DFT results

r²SCAN gives an unsupported 1.53-nm-thick nanosheet with (111) faces, made of ScAl2 (Fd-3m) (13 atomic planes, both surfaces ending in Al 1.64 Å above the adjacent Sc plane as cut, current in the [10-1] direction at 300 K, from atomic-sphere projections) a ballistic conductance projected onto layer 7 from the top (Al), normalised to the total of 1.1 %. r²SCAN gives an unsupported nanowire of diameter 1.52 nm with its axis along [111], made of Ir (Fm-3m) (periodic cell of 85 atoms, current parallel to the wire at 300 K, weighted by atomic-sphere projections) a proportion of the total ballistic conductance G_bal on atoms with reduced coordination of 66.0 %. r²SCAN gives an unsupported 0.78-nm-thick nanosheet with (111) faces, made of AlRu (Pm-3m) (9 atomic layers thick, Al-terminated top and bottom, top side covered with 6.5 ordered H adatoms per nm², current in the [10-1] direction at 300 K, site-projected within atomic spheres) a ballistic conductance projected onto layer 7 from the top (Al), normalised to the total of 1.0 %. r²SCAN predicts that an unsupported 1.11-nm-thick nanosheet with (001) faces, made of NiSi (Pnma) (16-atomic-layer slab, Si-terminated on both sides, unrelaxed spacing of 0.59 Å to the subsurface Ni layer, ordered F adlayer (5.9 atoms/nm²) on the top surface, T = 300 K, transport along [010], projected onto atomic spheres) has a ballistic conductance projected onto layer 6 from the top (Ni), normalised to the total of 9.1 %, a ballistic conductance projected onto layer 7 from the top (Ni), normalised to the total of 9.0 %, a ballistic conductance projected onto layer 8 from the top (Si), normalised to the total of 2.3 %, a ballistic conductance projected onto layer 9 from the top (Si), normalised to the total of 2.1 %, a ballistic conductance projected onto layer 10 from the top (Ni), normalised to the total of 9.3 % and a ballistic conductance projected onto layer 11 from the top (Ni), normalised to the total of 9.4 %.